Computed values

Within r2SCAN, NiFe$_3$ (P6$_3$/mmc, #194) is found to have a total magnetic moment per atom of 2.35 μ_B/atom.
Fe$_2$BeO$_4$ (Pnma, #62) was studied in r2SCAN+U, where its total magnetic moment per atom equals 0.00 μ_B/atom.
GaFe$_3$Nb$_2$ (P6$_3$/mmc, #194) was studied in r2SCAN, where its total magnetic moment per atom equals 0.00 μ_B/atom.
spinel Rh$_2$CdO$_4$ was studied in r2SCAN, where its total magnetic moment per atom equals 0.00 μ_B/atom.
WTaN (P4/nmm, #129) was studied in r2SCAN+rVV10, where its total magnetic moment per atom equals 0.00 μ_B/atom.
AgInSe$_2$O$_8$ (C2/m, #12) was studied in r2SCAN, where its total magnetic moment per atom equals 0.00 μ_B/atom.
half-Heusler SnPtTi (F-43m, #216) was studied in r2SCAN, where its total magnetic moment per atom equals 0.00 μ_B/atom.
Within r2SCAN0, Sr$_3$SiO$_5$ (I4/mcm, #140) is found to have a total magnetic moment per atom of 0.00 μ_B/atom.
Within r2SCAN+rVV10, MgSr$_2$BaSi$_2$O$_8$ (P-3m1, #164) is found to have a total magnetic moment per atom of 0.00 μ_B/atom.
Within r2SCAN+rVV10, SnCuTi (P6$_3$mc, #186) (remark: the magnetic order is undecided) is found to have a total magnetic moment per atom of 0.00 μ_B/atom.
Cd$_2$Cu$_9$Ca (P4/mbm, #127) was studied in r2SCAN, where its total magnetic moment per atom equals 0.00 μ_B/atom.
AlCu$_2$Si$_2$ (P4/nmm, #129) was studied in r2SCAN, where its total magnetic moment per atom equals 0.00 μ_B/atom.
RbMg4P3 (R-3m) was studied in r2SCAN+rVV10, where its total magnetic moment per atom equals 0.00 μ_B/atom.
Within r2SCAN, half-Heusler MnCoTe is found to have a total magnetic moment per atom of 1.33 μ_B/atom.
Within r2SCAN+rVV10, InCuCl$_4$ (P-42c, #112) is found to have a total magnetic moment per atom of 0.00 μ_B/atom.
Sr2F5 (Ibam) was studied in r2SCAN (remark: the magnetic order is undecided), where its total magnetic moment per atom equals 0.14 μ_B/atom.
Mn$_6$RbO$_{12}$ (P-1, #2) was studied in r2SCAN (remark: the magnetic order is undecided), where its total magnetic moment per atom equals 0.21 μ_B/atom.
Within rev-vdW-DF2, Zn$_2$LaPN$_4$ (I-42m, #121) is found to have a total magnetic moment per atom of 0.00 μ_B/atom.
Within r2SCAN, SnGa$_4$Sb$_2$Se (I-42m, #121) is found to have a total magnetic moment per atom of 0.00 μ_B/atom.
Sc$_3$Ba$_4$O$_{10}$ (I4/mmm, #139) was studied in r2SCAN (remark: the magnetic order is undecided), where its total magnetic moment per atom equals 0.18 μ_B/atom.
Ca2LaRuO6 (P21) was studied in r2SCAN, where its total magnetic moment per atom equals 0.00 μ_B/atom.
P4S3 (Pnma) was studied in r2SCAN+rVV10, where its total magnetic moment per atom equals 0.00 μ_B/atom.
Within r2SCAN, AlTbH$_6$ (R-3m, #166) (remark: 4f moments left out) is found to have a total magnetic moment per atom of 0.00 μ_B/atom.
Within r2SCAN, IrF$_4$ (Fdd2, #43) is found to have a total magnetic moment per atom of 0.20 μ_B/atom.
ZrLa$_6$O$_{12}$ (R-3, #148) was studied in r2SCAN, where its total magnetic moment per atom equals 0.11 μ_B/atom.
Within HSE06, Nb$_2$Sr$_6$O$_{11}$ (P1, #1) is found to have a total magnetic moment per atom of 0.00 μ_B/atom.
ZrBaSi$_3$O$_9$ (P-6c2, #188) was studied in r2SCAN, where its total magnetic moment per atom equals 0.00 μ_B/atom.
NiPt5 (Cmmm) was studied in r2SCAN, where its total magnetic moment per atom equals 0.36 μ_B/atom.
Tl$_4$Ho$_5$ (P6$_3$/mcm, #193) was studied in r2SCAN+rVV10 (remark: 4f moments left out), where its total magnetic moment per atom equals 0.00 μ_B/atom.
Within r2SCAN+rVV10, Bi$_2$TeS$_2$ (R3m, #160) is found to have a total magnetic moment per atom of 0.00 μ_B/atom.
Sc$_3$N$_2$S (P-3m1, #164) was studied in r2SCAN, where its total magnetic moment per atom equals 0.00 μ_B/atom.
GaDy$_3$O$_6$ (Cmc2$_1$, #36) was studied in r2SCAN0 (remark: 4f moments left out), where its total magnetic moment per atom equals 0.00 μ_B/atom.